DFT results

r2SCAN meta-GGA gives an O atom (bonded to 1 In, 1 Ga and 1 Zn; 2.74 Å from the defect) at interstitial H (charge +1; as a hydroxyl; nearest metals In at 2.5 Å, In at 2.6 Å, In at 2.7 Å, Zn at 2.9 Å and Ga at 3.2 Å) in low-density amorphous InGaZnO₄ (4.75 g/cm³) (remark: such values missed their lab check; a learned potential made the glass) a C_Q(¹⁷O) of 5.47 MHz and an electric-field-gradient (EFG) asymmetry η of 0.54.
DLPNO-CCSD(T)/CBS//B3LYP-D4 plus ωB97M-V/SMD solvation predicts that the aqueous cleavage of the Si-O bond of Si(CH3)(OH)2-OSiH3 (a cluster model of a low-k organosilicate) by OH⁻ (3 further explicit waters, etchant at 1 mol/L, associative path) (remark: this method missed its lab check) has a Gibbs free energy of the reactant complex relative to the separated reactants at 25 °C of -13.7 kJ mol⁻¹, a first transition-state free energy referenced to the reactants at infinite separation (silicon–oxygen bond formation, 25 °C) of 52.9 kJ mol⁻¹, a Gibbs free energy of the intermediate (adduct) relative to the separated reactants at 25 °C of 27.4 kJ mol⁻¹, a G_rel(TS2) at 25 °C (Si–O bond rupture, isolated reactants = 0) of 39.5 kJ mol⁻¹ and a G(product complex) − G(separated reactants) at 25 °C of -10.9 kJ mol⁻¹.
DFT (PBEsol) gives LaLuO₃ perovskite (single-domain Pnma phase at 0 K, lattice fixed at its stress-free parameters, a ≤ b ≤ c in pseudocubic notation) a total (electronic + ionic) dielectric constant along a of 28.3, a b-axis static dielectric constant of 28.3 and a static dielectric constant along c of 36.1.
r²SCAN-D4//PBE0-D3(BJ) predicts that the gas-phase reaction Rh(EtCp)(cod) + NH3 → Rh(NH2)(cod) + EtCpH (cod: 1,5-cyclooctadiene) (remark: not checked against measurements) has a reaction enthalpy change, ΔH_rxn (298 K) of 201.2 kJ mol⁻¹.
r²SCAN+rVV10 predicts that the etch step *Cu + *I → CuI(g) (the Cu is an adatom, and takes I from the terrace) on Cu(111) with 1.1 I per nm² on its terrace (0.88 nm² cell) has a QTAIM charge of the reacting I atom in the transition state of -0.34 e.
DD-PBE0 on HSE06 geometries predicts that a cobalt interstitial defect in 4H-SiC (4H polytype, charge 0, spin 1/2, about Cs symmetry, nucleus: C with 4 Si at 1.84 to 1.97 Å and 1 Co at 2.03 Å, 2.03 Å from the atom with the most spin) (remark: this charge is never the stable one) has a ¹³C isotropic hyperfine parameter a_iso of 3.56 MHz, an anisotropic ¹³C HFC A_aniso (A∥ = A_iso + 2A_aniso) of -2.16 MHz and a net spin within the atom's Voronoi cell of 0.018 electrons.
ωB97X-D3(BJ) predicts that the gas-phase reaction Mo(cyclo[CH2CHCHCHCHCHCH])(CO)2 + SiH(OSiH3)3 → MoH(cyclo[CH2CHCHCHCHCHCH])(Si(OSiH3)3)(CO)2 (second reactant: a molecular model of a hydride; surface modeled: silica) (remark: the bond is only partly broken in the product) has a H···Si separation in the product after cleavage of this bond of 1.77 Å, a Mayer bond index for the cleaved H-Si bond in the product of 0.39, a r_Mo–H (new bond, product geometry) of 1.73 Å, a Mo–H Mayer bond order in the product (new bond) of 0.53, a r_Mo–Si (new bond, product geometry) of 2.46 Å and a Mo–Si Mayer bond order in the product (new bond) of 0.69.
r²SCAN with a full core hole predicts that an O atom (neighbours Zn at 1.98 Å (which has 4 O), Zn at 1.99 Å (4 O), In at 2.12 Å (6 O), In at 2.38 Å (6 O)) in non-crystalline In-Zn oxide of metal composition In:Zn = 1:1 (defect-free quenched configuration #3, spectral broadening 1 eV, measured ZnO peak used as the energy calibration standard) (remark: not checked against measurements; a learned potential made the glass) has an O K-edge absorption cross section at the 1st of 2 peaks of 1.29 Mb and a σ_peak (O K-edge, 2nd of 2 peaks) of 0.73 Mb.
scalar-relativistic r²SCAN predicts that an isolated pair of neutral Br and Ta atoms (lowest electronic state found) has a HOMO eigenvalue at an interatomic distance of 0.35 Å of -2.80 eV, a HOMO eigenvalue at an interatomic distance of 0.4 Å of -2.69 eV, a HOMO eigenvalue at an interatomic distance of 0.45 Å of -3.16 eV, a HOMO eigenvalue at an interatomic distance of 0.5 Å of -3.25 eV, a HOMO eigenvalue at an interatomic distance of 0.6 Å of -3.88 eV and a HOMO eigenvalue at an interatomic distance of 0.7 Å of -3.94 eV.
r2SCAN meta-GGA predicts that an O atom (bonded to 2 Ga and 1 Zn; 3.64 Å from the defect) at an O vacancy (charge 0; the missing O was bonded to 2 Ga and 1 Zn; nearest metals Ga at 1.6 Å, Ga at 1.8 Å, Zn at 2.5 Å, Ga at 3.0 Å and Ga at 3.3 Å) in non-crystalline Ga-Zn oxide of metal composition Ga:Zn = 5:1 (remark: such values missed their lab check; a learned potential made the glass) has a C_Q(¹⁷O) of 5.47 MHz and an electric-field-gradient (EFG) asymmetry η of 0.35.
rev-vdW-DF2 gives the band of the Si-H stretch of SiH bonded to two Ge and Si (one mode per cell) at the reacting site after the step SiH4(g) → SiH3* + H* (at the two atoms of one dimer (bare Si and bare Si)) on clean Si0.25Ge0.75(001)-2×1 (cell area 2.5 nm²) (remark: the product may have lower forms) a harmonic vibrational frequency of 2065 1/cm.
RPBE ΔSCF on r²SCAN+rVV10 geometries predicts that a surface Ru atom (bonded to 9 Ru, and to Cl of the adsorbate; 1.2 Å below the adsorbate-free surface's top heavy atom; one of 2 alike) beside intact adsorbed MoO2Cl2 on (2×2)-O/Ru(0001) (0.25 ML, hcp hollow) (adsorbed at an areal density of 0.99/nm²) (remark: its lab check passed, but had no case like this; at best metastable, as a reacted form is lower) has a Ru 3d5/2 core-level binding energy relative to EF (calibrated against one experimental peak) of 279.73 eV and a Ru 3d5/2 binding energy shift relative to the substrate peak of -0.27 eV.
r2SCAN meta-GGA predicts that interstitial Cu in monoclinic HfO2 (P21/c) (charge +1) (remark: such values missed their lab check, which had only other elements; the frozen core may make Hf's shifts 10 to 20% too large) has a ΔEB(Hf 4f) w.r.t. perfect bulk (initial-state approx., 1 atom, 2.6 Å from defect center) of 0.15 eV, an initial-state Hf 4f core-level binding-energy shift relative to the perfect crystal (single atom 2.7 Å from the defect center, lower value of the 2 inequivalent sites at that distance) of 0.24 eV, an initial-state Hf 4f core-level shift (CLS, binding-energy scale) from pristine bulk for one atom in the shell 2.7 Å from the defect center, higher in value of the shell's 2 site classes of 0.31 eV, a ΔEB(Hf 4f) w.r.t. perfect bulk (initial-state approx., 1 atom, 2.8 Å from defect center) of 0.29 eV, a ΔEB(Hf 4f) w.r.t. perfect bulk (initial-state approx., 1 atom, 2.9 Å from defect center) of 0.22 eV and a ΔEB(Hf 4f) w.r.t. perfect bulk (initial-state approx., 1 atom, 3.2 Å from defect center) of 0.30 eV.
HSE06 band edges on the r²SCAN+rVV10 line-up predicts that a short-circuited capacitor of tetragonal P4mm BaTiO₃(001) with Ni-terminated NiAl(001) electrodes (16 cation planes thick, ending in TiO2 below and BaO above, CsCl-type NiAl strained to fit the film, abrupt single-domain model, polarized toward the top interface) (remark: this method missed its lab check; a band edge is near the Fermi level in r2SCAN+rVV10, so carriers may spill into the film) has an electron Schottky barrier height with polarization pointing away from the interface of 0.67 eV, an electron Schottky barrier height with polarization pointing toward the interface of 0.64 eV, a hole barrier Φh at the interface with negative bound polarization charge of 2.66 eV and a hole Schottky barrier height with polarization pointing toward the interface of 2.69 eV.
LAK on r²SCAN geometries gives an O atom (bonded to 1 Ga and 3 Zn; 2.67 Å from the defect) at interstitial H (charge -1; as H on metal; nearest metals Zn at 1.7 Å, Zn at 1.8 Å, Zn at 2.2 Å, Zn at 2.7 Å and Zn at 2.9 Å) in a-In–Ga–Zn–O with cation ratio In:Ga:Zn = 1:1:4 (remark: such values missed their lab check; a learned potential made the glass; usually not the lowest form at this charge) a C_Q(¹⁷O) of -1.54 MHz.
ωB97M-V//ωB97X-D3(BJ) gives gaseous TaCl2(OH) (name: dichloro(hydroxo)tantalum) (remark: not checked against measurements; a ground state's spin is unsure; spin-contaminated) a vertical ionization energy of 7.37 eV, an AIE of 7.26 eV, a vertical EA of 0.55 eV and an AEA of 0.88 eV.